Calculated properties

With DFT (r2SCAN), we obtain for an O vacancy near the interface of amorphous HfO2 on amorphous SiO2 (0.6 Å into the amorphous HfO2 from interface 2, total charge 0, reaction: the O vacancy + H2 → 2 H on its cations) (remark: one path at one site in one model; not checked against measurements) an energy of the initial state relative to the neutral site alone and H2 in the gas of 0.91 eV, an energy of the transition state relative to the neutral site alone and H2 in the gas of 1.28 eV and an energy of the final state relative to the neutral site alone and H2 in the gas of -0.80 eV. Calculations on a regular Ga–O bond near the SiO2/GaN interface on the polar faces (0.0 Å into the GaN from interface 1, the Ga face, (0001), of GaN against SiO2, total charge 0, reaction: Ga-O + H2 → Ga-H + H-O) with r2SCAN+rVV10 (remark: one path at one site in one model; an end point may not be fully relaxed; not checked against measurements) yield an energy of the initial state relative to the neutral site alone and H2 in the gas of -0.14 eV, an energy of the transition state relative to the neutral site alone and H2 in the gas of -0.02 eV and an energy of the final state relative to the neutral site alone and H2 in the gas of -0.96 eV.